Calculated properties

Compound & Symmetry & System & Theory & Remark & Result \\
\hline
the fourth intermediate in the aqueous cleavage of the Si-N bond of Si(NH2)F2-N(SiH3)2 (a cluster model of silicon nitride) by HF2⁻ with NH4⁺ & - & 3 further explicit waters, etchant at 1 mol/L, its parts already together, associative path; at this point: adduct & B3LYP-D4/C-PCM & - & Si–N distance to the leaving group 1.988 Å \\
Mo$_3$Si & Pm$\bar{3}$n & suspended (110)-oriented film, 1.12 nm in thickness,, 13 atomic planes thick, silicon outermost on each side & DFT-r2SCAN & not checked against measurements & formation energy per atom relative to the bulk compound at 0 K (chemical potential of excess atoms taken from silicon in the diamond structure) 0.275 eV per atom; excess energy normalized by nominal surface area (T = 0 K, extra atoms referred to diamond-phase Si) 1.69 J/m2 \\
Zr(NMe2)4 adsorbed on Si0.5Ge0.5(100)-(2×1), with one Cl on each dimer atom & - & coverage 0.82 per nm², intact & r2SCAN+rVV10 & not checked against measurements; the gap nearly closes, so it's sensitive to the cell and method; one random arrangement of the alloy; at best metastable, as a reacted form is lower in r2SCAN+rVV10 & adsorption energy (negative if bound) -0.64 eV \\
gallium zinc oxide (amorphous, 1 Ga per 2 Zn) & - & Ga atom (bonded to 4 O; 3.97 Å from the defect) at an O vacancy holding one H (charge -1; as H on metal; the missing O was bonded to 4 Zn; nearest metals Zn at 1.8 Å, Zn at 1.8 Å, Zn at 2.0 Å, Zn at 2.2 Å and Ga at 3.1 Å) & LAK on r2SCAN geometries & such values missed their lab check; a learned potential made the glass; it may ionize in a larger cell; metals trap two of the electrons, and in HSE06 such forms are almost never as stable as charge +1 & ⁷¹Ga QCC (C_Q) 13.2 MHz \\
an O vacancy with added N near the interface of amorphous HfO2 on monolayer MoS2 & - & 1.1 Å into the amorphous HfO2 from interface 1 & HISS & one site in one model; shallow levels aren't counted; the defect moves or rebonds away from this site; a stable charge may be missing; a more oxidized form may be more stable & equilibrium charge state at E$_F$ = E$_{VBM}$ of monolayer MoS$_2$ 3 e; most stable charge state for E$_F$ at the CBM of single-layer MoS$_2$ 1 e \\
α-quartz SiO2(0001) with 9.7 geminal silanols per nm² & - & band of the Si-O stretch of OH bonded to Hf and Si (one mode per cell) at the reacting site after the step O-H* + HfCl4 → O-HfCl3* + HCl, 1.4 nm² cell & r2SCAN+rVV10 & the product may have lower forms & mean internuclear distance r of the bonds taking part in the stretch 1.674 Å; Cartesian IFC between the bonded atoms in the bond direction 18.5 eV/Å² \\
reaction Cu(P(CH3)3)(acac)(g) + 7/2 O3(g) → Cu(s) + CH3C(O)CHCO(g) + P(CH3)3(g) + CO2(g) + 7/2 O2(g) + 3/2 H2O(g) & - & acac: acetylacetonate & CCSD(T) with measured sublimation enthalpies & - & change in enthalpy on reaction, ΔH, at 298 K -11.51 eV \\
a free-standing (001) film of 6 cation layers cut from antipolar orthorhombic (Pbca) HfO2 & - & indexed on a 10.0 × 5.2 × 5.0 Å cell, bare, doped with 2 N for O and 1 O vacancy per 52 Å² cell, dopants in the second cation layer & r2SCAN+rVV10 & not checked against measurements; includes a move of the O vacancy to the surface & mean cation coordination number of N 4; mean N bond distance 2.135 Å; average q$_{Bader}$(N) -1.69 e; nearest-neighbor N–N distance 4.76 Å; shortest N–V_O distance 2.33 Å; mean bond-vector change far from the dopant atoms 0.03 Å \\
LaAlO$_3$ (amorphous) & - & reaction Al-O + HF → Al-F + H-O of one molecule with one Al-O bond, one site chosen for a low-lying TS, bond length 1.78 Å, attacked Al neighbors: 4 O, leaving O neighbors: 3 Al + 1 La, angles to the bond: 91°, 92°, 175° & r2SCAN+rVV10 & this method missed its lab check on reaction energies; a learned potential made the glass; other bonds change too; the search is unsure in glasses with a metal; the molecule falls apart with no barrier; the attacked bond doesn't fully break & reaction free energy (25 °C, 1 bar of each gas) -1.13 eV; reaction free energy (400 °C, 1 bar of each gas) -0.54 eV; reaction free energy (900 °C, 1 bar of each gas) 0.21 eV \\
hydrogen interstitial (H_i) in the vicinity of the monolayer MoS$_2$/a-Al$_2$O$_3$ interface & - & 0.1 Å from interface 2 on the monolayer MoS$_2$ side, q = +1: bonded to 1 O, q = -1: bonded to 1 Al & HSE06+D3(BJ) & one site in one model & net magnetic moment (spin only) in charge state -1 0.00 Bohr magnetons; H–Al bond length, the shortest bond of the H atom, in charge state -1 1.612 Å; atomic charge of H in the intrinsic atomic orbital basis, charge state -1 -0.28 e \\
non-crystalline In–Ga–Zn oxide with [In]:[Ga]:[Zn] = 5:1:6 & - & Zn atom (bonded to 3 O and 1 H; to 4 O without the defect; 1.74 Å from the defect) at an O vacancy holding two H (charge 0; as two H on metals; the missing O was bonded to 4 Zn; nearest metals Zn at 1.9 Å, Zn at 1.9 Å, Zn at 1.9 Å, Zn at 2.2 Å and Ga at 3.5 Å) & DFT-r2SCAN & not checked against measurements; a learned potential made the glass; with the core hole its sign may differ & initial-state chemical shift of the Zn 1s binding energy from its mean in the defect-free film 0.87 eV; initial-state Zn 1s core-level shift (CLS) from the same atom's binding energy in the pristine structure 0.81 eV \\
clean C(100)-(2×1) surface of diamond, with symmetric dimers, after uptake of 7.9 Cl atoms/nm² & - & removal of one surface atom as CCl4(g), simulation cell with a 1.01 nm² cross-section parallel to the surface & HSE06//r2SCAN+rVV10 & not checked against measurements; an upper bound; r2SCAN+rVV10's magnetism here may be an artefact & lowest removal energy found among the sites, with any ligands supplied by the surface 9.30 eV \\
reaction Rh(CH2CHCH2)(CO)2* → Rh(CH2CHCH2)(CO)* + CO* on Si-terminated MnP-type RhSi(011) (axes b < a < c) precovered with 3.8 CH2CHCH2 per nm² & - & 1.58 nm² of surface per periodic cell & rev-vdW-DF2 & the layer has a lower arrangement that the search missed; the layer rearranges into a higher form than its reference, and a lower one may exist & Rh–C distance in the transition state, breaking bond 3.46 Å; rigid-slab imaginary frequency at the first-order saddle point, given as a positive number 122 cm⁻¹; q$_{Bader}$(ads) at the TS -1.47 e; E$_{ZPE}$(TS) − E$_{ZPE}$(IS) -0.08 eV \\
gas-phase ligand-exchange reaction BHCl$_2$ + SiH$_4$ → BH$_2$Cl + SiH$_3$Cl & - & - & transition-state theory with Eckart tunneling on PBE0-D3(BJ)//ωB97X-D3(BJ) & not checked against measurements & log10 k$_{HPL}$ at 100 °C (k in cm³/molecule/s) -23.5; log10 k$_{HPL}$ at 200 °C (k in cm³/molecule/s) -21.3; log10 k$_{HPL}$ at 300 °C (k in cm³/molecule/s) -19.8; log10 k$_{HPL}$ at 400 °C (k in cm³/molecule/s) -18.8 \\
gas-phase ligand-exchange reaction Nb(C$_2$H$_5$)F$_4$ + Zn(C$_2$H$_5$)$_2$ → Nb(C$_2$H$_5$)$_2$F$_3$ + Zn(C$_2$H$_5$)F & - & - & ωB97X-D3(BJ) & - & reacting Nb-F bond length in reactant 1 1.85 Å; Nb-F Mayer BO (reacting bond, reactant 1) 0.94; net charge on the Nb atom in reactant 1 by Hirshfeld partitioning 1.04 e; Zn–C bond length (reacting bond, second reactant) 1.96 Å; MBO(Zn–C) for the reacting bond in the second reactant 0.97; Hirshfeld charge of the zinc atom in the second reactant 0.48 e \\
4H-SiC & - & complex of Al substituting for Si and Be substituting for Si, 4H polytype, charge 0, spin 1/2, on the hexagonal site of Si and the quasi-cubic site of Si, about Cs symmetry, nucleus: C with 1 Be at 1.80 Å and 3 Si at 1.87 to 1.89 Å, 3.16 Å from the atom with the most spin & DFT-HSE06 & the ground state is unsure; may be spin-contaminated & net unpaired spin inside the atomic Voronoi polyhedron 0.107 electrons; s-orbital spin population in the atom's PAW sphere 0.005 electrons; PAW-sphere p spin population of the atom 0.064 electrons \\